Computed values

## cubic Rh (elemental rhodium) [#225], boron interstitial, in equilibrium with B2H6 and H2 at 1 bar each, compound phases excluded
r2SCAN results
remark: this method missed its lab check on heats of solution; beyond the dilute limit, so only a formal value
log10 of the boron solubility (atoms per host atom) at 100 °C: 8.8
log10 of the boron solubility (atoms per host atom) at 400 °C: 7.2
log10 of the boron solubility (atoms per host atom) at 800 °C: 6.5